Computed values

- tetragonal HfNbSn(100) surface in I4/mmm: the study of adsorption in HSE06 (starting from r2SCAN's structures) adsorption energy of H by HSE06 -1.533 eV
- Ti3ON in C2/m, (131) surface: the study of adsorption in HSE06 (starting from r2SCAN's structures) adsorption energy of H by HSE06 -0.76 eV
- Pd8Bi2Sb in C2/m, (100) surface: the study of adsorption in HSE06 (starting from r2SCAN's structures) adsorption energy of H by HSE06 -0.19 eV, adsorption energy of S by HSE06 -0.504 eV, adsorption energy of H less that of S by HSE06 0.32 eV
- hexagonal Nb3S4(10-10) surface in P6_3/m: the study of adsorption in HSE06 (starting from r2SCAN's structures) adsorption energy of H by HSE06 -1.15 eV
- BaAg2GeS4 in I-42m, (100) surface, slab: large: the study of adsorption in HSE06 (starting from r2SCAN+rVV10's structures) adsorption energy of H by HSE06 1.14 eV
- orthorhombic Fe3O4(130) surface in Cmcm: the study of adsorption in HSE06 (starting from r2SCAN's structures) adsorption energy of H by HSE06 -0.67 eV
- hexagonal InHf3N2(10-10) surface in P6_3/mmc: the study of adsorption in HSE06 (starting from r2SCAN's structures) adsorption energy of H by HSE06 -0.754 eV
- triclinic CoNi7Si8(-111) surface in P-1: the study of adsorption in HSE06 (starting from r2SCAN's structures) adsorption energy of H by HSE06 -0.52 eV, adsorption energy of CO by HSE06 -1.435 eV, adsorption energy of H less that of CO by HSE06 0.91 eV